First-principles data

La2NSeF in C2/m; hybrid DFT (HSE06); calculated band gap 3.02 eV
MoCr₃Ga₂C₂ in No. 156; DFT (r2SCAN); magnetisation 0.20 T; spin polarisation at Fermi level 42 %
NaSr3Be3(BO3)3F4 in R3m; r2SCAN shifted to the HSE06 gap; refractive index at long wavelengths 1.56; electronic permittivity 2.45; refractive index at 589 nm 1.57; birefringence at long wavelengths 0.040; birefringence at 589 nm 0.042; Abbe number 81
SrPd₂Si₂ in No. 129; DFT (r2SCAN); resistivity times mean free path along worst axis 35.5 ×10⁻¹⁶ Ω m²
NbRuAs in P-62m; DFT (r2SCAN); interband ε2 (3 eV) 20; interband ε2 (5 eV) 11
Hf₂FeCu₃Al₂ in No. 156; DFT (r2SCAN); electrons per atom (filled shells, Hf 5d) 3.2; band centre from the Fermi level (filled shells, Hf 5d) -2.36 eV; electrons per atom (filled shells, Fe 3d) 6.9; band centre from the Fermi level (filled shells, Fe 3d) -1.62 eV; electrons per atom (filled shells, Cu 3d) 9.6; band centre from the Fermi level (filled shells, Cu 3d) -3.76 eV
C₁₂H₈CdN₂O₄S in No. 113; hybrid DFT (HSE06); calculated band gap 3.28 eV
Ag₆InAl₂ in No. 15; DFT (r2SCAN); formation energy 0.01 eV/atom
Fe₂Si in No. 123; DFT (r2SCAN); unscreened plasma energy of free electrons 3.91 eV; least unscreened plasma energy over polarisations 2.94 eV; lowest plasmon 22.27 eV; sunlight absorbed by an opaque piece 45 %; daylight through a 10 nm film 22 %; width of hyperbolic range 0.00 eV
ScPtGa5 in P4/mmm; DFT (r2SCAN) (remark: metallic, and in good metals electrons carry most of the heat); bulk over shear modulus 2.72; longitudinal sound speed 4.29 km/s; transverse sound speed 2.13 km/s; mean sound speed 2.39 km/s; Debye temperature 275 K; minimum lattice thermal conductivity 0.71 W/(m K)
BaPd2Si in Cmcm; DFT (r2SCAN); quadrupole coupling size (Pd) 177 MHz; highest NQR line (Pd) 51.4 MHz; field gradient Vzz (Si) 1.73 ×10²¹ V/m²; field gradient's asymmetry (Si) 0.30
C₈H₁₂F₆N₄O₆S₂Zn in No. 2; r2SCAN+rVV10; energy above hull 325 meV/atom; cohesive energy 4.29 eV/atom; density 2.01 g/cm³
SrCuPuS₃ in No. 63; DFT (r2SCAN); nearest neighbours (Cu–S) 2.32 Å; nearest neighbours (Pu–S) 2.79 Å; nearest neighbours (Sr–S) 3.00 Å
FeNiCu₂ in No. 160; DFT (r2SCAN); mean Bader basin volume (Fe) 11.1 Å³; mean Bader basin volume (Ni) 11.4 Å³; mean Bader basin volume (Cu) 11.4 Å³
YCu₃Pt₄O₁₂ in No. 204; r2SCAN+U; site moments (Cu) 0.58 μB; site moments (Pt) -0.05 μB; site moments (O) 0.06 μB
FeSnF6 in P-1; r2SCAN+U; electrons per atom (filled shells, Fe 3d) 6.1; band centre from the valence band top (filled shells, Fe 3d) -3.30 eV; electrons per atom (filled shells, Sn 5s) 0.5; band centre from the valence band top (filled shells, Sn 5s) -9.34 eV; electrons per atom (filled shells, Sn 5p) 0.6; band centre from the valence band top (filled shells, Sn 5p) -6.85 eV